First-principles data

When the (001) surface of La4Zn2O (space group I4/mmm) (21.8 Å film) is calculated with HSE06 (remark: doubtful: it includes the strain energy of another functional's geometry), the surface energy is 0.72 J m⁻².
We ran HSE12 on a (0001) slab of ScAl2Si2 (space group P-3m1, no. 164) (18.5 Å thick film) and found that its theoretical bandgap energy is 0.00 eV.
When silicon-site iridium in AlB2-type yttrium disilicide (with 3.12% iridium) is calculated with PBEsol, the D(E) averaged from about 0.4 eV below to about 0.4 eV above EF is 0.474 states/eV per atom.
We ran HSE06 on a (110) slab of Ba3Ag5 (thickness ≈ 9 Å) and found that its theoretical bandgap energy is 0.00 eV.
When Ti2NiZn5 (space group I4/mmm, no. 139) is calculated with HSE06 (remark: doubtful: it includes the strain energy of another functional's geometry), the heat of formation is -0.15 eV atom⁻¹.
We ran r2SCAN on a (001) slab of CaMg4Ag2 (space group P4_2/mnm, no. 136) (6.8 Å thick film) and found that its surface energy is 0.87 J m⁻².
When V3Cr3Ge2 (space group R32, no. 155) is calculated with MS0, the D(E) averaged from about 0.4 eV below to about 0.4 eV above EF is 0.546 states/eV per atom.
We ran PET-OMat-S (machine-learned potential) on Ga2AlPAs2 (space group Imm2, no. 44) and found that its arithmetic mean of the Voigt and Reuss shear moduli is 41.23 GPa, its polycrystalline Young's modulus (Hill) is 102.6 GPa, its Poisson's ratio (Voigt–Reuss–Hill average) is 0.244, its Vickers hardness (empirical model) is 6.225 GPa, its polycrystalline longitudinal sound velocity is 5.364 km s⁻¹ and its S-wave velocity of the polycrystalline material is 3.122 km s⁻¹.